Formula & Symmetry & Method & Result \\
\hline
Lu2Ir5B4 & Fmmm & PET-OMat-S (machine-learned potential) & polycrystalline shear modulus in the Voigt-Reuss-Hill approximation 113.3 GPa; E$_{Hill}$ 290.3 GPa; ν$_{H}$ 0.281; isotropic aggregate V$_{P}$ 4.984 km s⁻¹; transverse wave speed c$_{T}$ in a polycrystalline solid 2.751 km s⁻¹; Debye temperature derived from elastic moduli 381.9 K \\
tetragonal NbScSr$_{2}$O$_{6}$ & P4/mcc & SevenNet-l3i5 (machine-learned potential) & highest Γ-point phonon frequency of the simulation cell 784.9 cm^-1; ΔE vs. I4/m order 19.83 meV/atom \\